Calculated properties

InAl₅P₃As₃ (P3m1), substitutional Sn impurity at the Al site (site 4 of 5), 6.67% Sn by DFT (PBEsol) -> density of states within about 0.4 eV of the Fermi level 0.267 states/eV per atom
BaNi₄Au₈ (I4/mmm) by r2SCAN meta-GGA -> density of states within about 0.4 eV of the Fermi level 0.768 states/eV per atom
NiAg₂CuO₄ (P2/m) by HSE06 hybrid DFT -> density of states within about 0.4 eV of the Fermi level 0.025 states/eV per atom, spin polarisation near the Fermi level 4.08 %, largest spin moment on one atom 1.055 μB
Y4Rh3Au (P4/mmm), neutral Rh vacancy (site 1 of 2), 32-atom cell by vdW-DF2 -> density of states within about 0.4 eV of the Fermi level 0.634 states/eV per atom